DFT results

| compound | symmetry | system | functional | mean outward shift of the defect site's first shell of neighbours [Å] | largest shift of a host atom [Å] |
|---|---|---|---|---|---|
| ordered Hf0.25Zr0.75O2 | I-42m | neutral V(Zr) (8-fold site), supercell size: 24 atoms | DFT-r2SCAN | 0.145 | 0.265 |
| Zn3TeO6 | R3 | neutral Zn vacancy (site 1 of 3), 40-atom cell | DFT-r2SCAN | 0.131 | 0.244 |
| GaAl6As7 | Cm | neutral Ga(Al) (site 2 of 6), supercell size: 42 atoms | DFT-PBE | 0.009 | 0.009 |
| MnFe2Co6Si3 | I4/mmm | neutral Fe(Si) (site 1 of 2), supercell size: 24 atoms | DFT-PBE | 0.026 | 0.041 |
| CaMn2Si4O12 | C2 | neutral O vacancy (site 2 of 6), 38-atom cell | DFT-r2SCAN | -0.217 | 0.301 |
| HfTiIr2Si4 | Pm | neutral V(Si) (site 3 of 4), supercell size: 32 atoms | DFT-r2SCAN | -0.111 | 0.672 |
| ordered In0.5Al1.5O3 | R3 | neutral V(Al) (site 1 of 3), supercell size: 40 atoms | DFT-PBEsol | 0.200 | 0.417 |
| Li2TaNbO6 | R3 | neutral O vacancy (site 1 of 2), 40-atom cell | DFT-PBE | 0.062 | 0.147 |
| Ga2AlP2As | P3m1 | neutral Al-on-Ga antisite (next to 3 As and 1 P), 24-atom cell | DFT-PBEsol | 0.003 | 0.011 |
| TaNbP2 | Cm | neutral Ta vacancy (site 1 of 3), 36-atom cell | DFT-r2SCAN | -0.015 | 0.073 |
| 15R-carborundum | - | neutral V(C) (site 1 of 5), supercell size: 40 atoms | DFT (LDA) | 0.009 | 0.097 |
| In4Ga3AlN8 | P3m1 | neutral In vacancy (site 2 of 4), 48-atom cell | DFT-r2SCAN | 0.101 | 0.137 |
| ordered Hf0.6Zr0.4N | C2/m | neutral V(N) (next to 5 Hf and 1 Zr), supercell size: 30 atoms | DFT-PBE | 0.041 | 0.054 |
| Al3As2Sb | P3m1 | neutral V(Sb) (site 2 of 2), supercell size: 36 atoms | DFT-PBE | -0.235 | 0.630 |
| actinium dihydride | Fm-3m | neutral V(Ac), supercell size: 48 atoms | DFT-r2SCAN | 0.323 | 0.323 |
| ordered Sn0.125Ge0.25Si0.625 | R3m | neutral Sn(Si) (site 1 of 5), supercell size: 32 atoms | DFT-PBE | 0.148 | 0.227 |
| Al3S4 | Fd-3m | neutral V(Al) (6-fold site), supercell size: 56 atoms | DFT-PBEsol | -0.007 | 0.136 |
| Ta2NbC3 | I4/mmm | neutral V(C) (next to 1 Nb and 5 Ta), supercell size: 30 atoms | DFT-PBE | 0.075 | 0.090 |
| titanium diantimonide | I4/mcm | neutral V(Ti), supercell size: 24 atoms | DFT-r2SCAN | 0.028 | 0.092 |
| C54-titanium disilicide | - | neutral V(Si), +2.4% biaxial strain in the (001) plane, 36-atom supercell | DFT-PBE | -0.020 | 0.114 |
| SiGe2N4 | P21/m | neutral Si(Ge) (site 2 of 2), supercell size: 28 atoms | DFT-PBEsol | -0.083 | 0.090 |
| CsBaSb4 | Pm | neutral V(Ba), supercell size: 36 atoms | DFT-PBE | -0.037 | 0.541 |
| ordered P2S1.5Se1.5 | Cm | neutral V(S) (3-fold site), supercell size: 30 atoms | PBE+D3(BJ) | 0.009 | 0.134 |
| W3MoSSe7 | P3m1 | neutral Se(W) (site 1 of 3), supercell size: 36 atoms | rev-vdW-DF2 | 0.139 | 0.223 |